| Compound | Symmetry | Method | Remark | Directionally averaged hole effective mass (harmonic mean) [m_0] |
|---|---|---|---|---|
| Cu2ZnY2Se5 | Cm | r2SCAN | doubtful | 1.176 |
| BiGaSb2S6 | R3m | r²SCAN+D3(BJ)-ATM | - | 1.055 |
| InSb2Se | P-1 | r2SCAN | doubtful | 0.553 |
| Cs2AlBr5 | P4/mmm | mTASK | doubtful | 1.810 |
| RbIrS2 | R3m | r²SCAN+D3(BJ)-ATM | - | 0.969 |
| Rb2CdZnP2 | P-6m2 | LDA | doubtful: the gap is so narrow that the bands may be inverted | 0.128 |
| Li2GeO3 (lithium metagermanate) | P212121 | PBEsol | doubtful | 5.543 |
| PbLa2SnO6 | R3 | r2SCAN | - | 2.048 |